When non-crystalline TiO2–Al2O3 (67.5 mol% TiO2, 32.5 mol% Al2O3) is calculated with r²SCAN (remark: a learned potential made the glass), the static relative permittivity εr is 17.5. When non-crystalline ZnO–SnO2–In2O3–MgO (36.2 mol% ZnO, 29.4 mol% SnO2, 13 mol% In2O3, 21.5 mol% MgO) is calculated with r²SCAN (remark: a learned potential made the glass), the static relative permittivity εr is 15.0. We ran r²SCAN on non-crystalline SiO2–Li2O–CaO (82.2 mol% SiO2, 11.1 mol% Li2O, 6.7 mol% CaO) (remark: a learned potential made the glass) and found that its static relative permittivity εr is 5.16. When non-crystalline Nb2O5–GeO2 (57.5 mol% Nb2O5, 42.5 mol% GeO2) is calculated with r²SCAN (remark: a learned potential made the glass), the static relative permittivity εr is 16.0. When non-crystalline B35C30H25Si10 (density 1.457 g/cm³) is calculated with r²SCAN (remark: a learned potential made the glass), the static relative permittivity εr is 5.86. We ran r²SCAN on non-crystalline Ge33Si17Te50 (at.%) (remark: a learned potential made the glass) and found that its static relative permittivity εr is 18.1. When non-crystalline Si0.63Al0.22B0.1Y0.05O1.28N0.36 is calculated with r²SCAN (remark: a learned potential made the glass), the static relative permittivity εr is 6.10. When amorphous Sb28Ge14Se58 is calculated with r²SCAN (remark: a learned potential made the glass), the static relative permittivity εr is 20.2. We ran r²SCAN on amorphous Ge44Te32Se24 (remark: a learned potential made the glass) and found that its static relative permittivity εr is 24.6. We ran r²SCAN on non-crystalline Hf0.52Sc0.24Si0.17Al0.07O0.74N0.74 (remark: a learned potential made the glass) and found that its static relative permittivity εr is 20.7. We ran r²SCAN on amorphous La75Zr25 oxide (remark: a learned potential made the glass) and found that its static relative permittivity εr is 26.3. When amorphous Si oxynitride with 25% N is calculated with r²SCAN (remark: a learned potential made the glass), the static relative permittivity εr is 4.73. We ran r²SCAN on non-crystalline Ge28Te22S50 (at.%) (remark: a learned potential made the glass) and found that its static relative permittivity εr is 8.60. We ran r²SCAN on non-crystalline N50B34Si16 (density 3.116 g/cm³) (remark: a learned potential made the glass) and found that its static relative permittivity εr is 9.86. We ran r²SCAN on non-crystalline SiO2–Al2O3–Li2O–B2O3 (63 mol% SiO2, 14.4 mol% Al2O3, 14.4 mol% Li2O, 8.2 mol% B2O3) (remark: a learned potential made the glass) and found that its static relative permittivity εr is 5.39. When non-crystalline Ta2O5–Al2O3–Nb2O5 (80 mol% Ta2O5, 12 mol% Al2O3, 8 mol% Nb2O5) is calculated with r²SCAN (remark: a learned potential made the glass), the static relative permittivity εr is 17.0. We ran r²SCAN on amorphous Hf90Lu10 oxynitride with 38% N (remark: a learned potential made the glass) and found that its static relative permittivity εr is 21.4. We ran r²SCAN on Si0.95B0.05O0.573N0.935 glass (remark: a learned potential made the glass) and found that its static relative permittivity εr is 6.71. We ran r²SCAN on non-crystalline Ga2O3–GeO2–WO3–SiO2 (33.3 mol% Ga2O3, 26.7 mol% GeO2, 26.7 mol% WO3, 13.3 mol% SiO2) (remark: a learned potential made the glass) and found that its static relative permittivity εr is 9.12. When amorphous Al48Si30B22 oxynitride with 29% N is calculated with r²SCAN (remark: a learned potential made the glass), the static relative permittivity εr is 7.66. We ran r²SCAN on non-crystalline SiO2–La2O3–TiO2–CaO (59.1 mol% SiO2, 13.6 mol% La2O3, 19.3 mol% TiO2, 8 mol% CaO) (remark: a learned potential made the glass) and found that its static relative permittivity εr is 10.6. We ran r²SCAN on amorphous B50Si39Al11 oxynitride with 34% N (remark: a learned potential made the glass) and found that its static relative permittivity εr is 5.11. We ran r²SCAN on non-crystalline SiO0.55N0.97 (remark: a learned potential made the glass) and found that its static relative permittivity εr is 7.00. We ran r²SCAN on non-crystalline Si43N50O7 (at.%, density 2.838 g/cm³) (remark: a learned potential made the glass) and found that its static relative permittivity εr is 7.91. When non-crystalline SiO2–B2O3–ZnO (71 mol% SiO2, 18.3 mol% B2O3, 10.7 mol% ZnO) is calculated with r²SCAN (remark: a learned potential made the glass), the static relative permittivity εr is 4.18. When non-crystalline ZnO–SiO2 (70 mol% ZnO, 30 mol% SiO2) is calculated with r²SCAN (remark: a learned potential made the glass), the static relative permittivity εr is 9.97. When amorphous Ta43Ti29Hf23Zr5 oxide is calculated with r²SCAN (remark: a learned potential made the glass), the static relative permittivity εr is 21.1. When non-crystalline SiO2–La2O3–TiO2 (65 mol% SiO2, 25 mol% La2O3, 10 mol% TiO2) is calculated with r²SCAN (remark: a learned potential made the glass), the static relative permittivity εr is 13.5. When non-crystalline Si0.78La0.22O1.47N0.28 is calculated with r²SCAN (remark: a learned potential made the glass), the static relative permittivity εr is 8.48. When amorphous Zr50Ti33Si17 oxide is calculated with r²SCAN (remark: a learned potential made the glass), the static relative permittivity εr is 19.0. When non-crystalline SiO1.85N0.1 is calculated with r²SCAN (remark: a learned potential made the glass), the static relative permittivity εr is 4.09. When amorphous Si67Al33 oxynitride with 50% N is calculated with r²SCAN (remark: a learned potential made the glass), the static relative permittivity εr is 7.93.